Calculated properties

At the LAK level, the (11-20) surface of rhombohedral BiSb (bismuth antimonide) (space group No. 160) (11.2 Å thick film) shows an ionization energy of 4.44 eV.
At the GGA-PBE level, the (10-10) surface of Hf2S (space group P63/mmc) (5.8 Å film) shows a density of states within about 0.2 eV of the Fermi level of 1.179 states/eV per atom.